{"compound": "Fe6AlGaGe4 (iron aluminum gallium germanide)", "space_group": "Immm", "method": "DFT (r2SCAN)", "E_f [eV atom⁻¹]": -0.06}
{"compound": "Pd3NiSi2", "space_group": "P-4m2", "method": "DFT (LDA)", "E_f [eV atom⁻¹]": -0.58}
{"compound": "Ba-Ca-Zn compound BaCa3Zn2", "space_group": "P4mm", "method": "DFT (r2SCAN)", "E_f [eV atom⁻¹]": -0.15}
{"compound": "Ti-Sn compound Ti3Sn", "space_group": "Pm-3n", "method": "SCAN+rVV10", "E_f [eV atom⁻¹]": -0.39}
{"compound": "spinel CdIn2O4", "method": "hybrid DFT (HSE06)", "E_f [eV atom⁻¹]": -1.54}
{"compound": "PdCuSbO", "space_group": "P4/nmm", "method": "DFT-PBEsol", "E_f [eV atom⁻¹]": -0.31}
{"compound": "CdN6 (cadmium nitride)", "space_group": "C2", "method": "DFT (r2SCAN)", "E_f [eV atom⁻¹]": 0.47, "experiment": "CdN6 (Pbca): formation enthalpy 107.8 kcal/mol (298 K)"}
{"compound": "Sc-Ag-Sn compound Sc2AgSn", "space_group": "Fm-3m", "method": "hybrid DFT (HSE06)", "E_f [eV atom⁻¹]": -0.50}
{"compound": "YHf2TaO8", "space_group": "I-4m2", "method": "MACE-MPA-0 (machine-learned potential)", "E_f [eV atom⁻¹]": -3.18}
{"compound": "CuGeF6", "space_group": "P-1", "method": "DFT-PBEsol", "E_f [eV atom⁻¹]": -2.07}
{"compound": "Y-Cu-Ga compound YCuGa5", "space_group": "P4/mmm", "method": "DFT (r2SCAN)", "E_f [eV atom⁻¹]": -0.34}
{"compound": "Ti-Zn-Al compound TiZn2Al", "space_group": "P4/mmm", "method": "OFR2", "E_f [eV atom⁻¹]": -0.34}
{"compound": "Rh-Co-Sn compound RhCo2Sn", "space_group": "P4/mmm", "method": "RPA@PBEsol", "remark": "doubtful: it includes the strain energy of another functional's geometry", "E_f [eV atom⁻¹]": -0.10}
{"compound": "Ba2CdCaSe4", "space_group": "P2/m", "method": "DFT-PBEsol", "E_f [eV atom⁻¹]": -1.61}
{"compound": "ZnGa2HfN4 (zinc gallium hafnium nitride)", "space_group": "I-42m", "method": "RPA@r²SCAN", "E_f [eV atom⁻¹]": -0.75}
{"compound": "Ba2YPdO6 (barium yttrium palladium oxide)", "space_group": "Fm-3m", "method": "MACE-MPA-0 (machine-learned potential)", "E_f [eV atom⁻¹]": -2.29}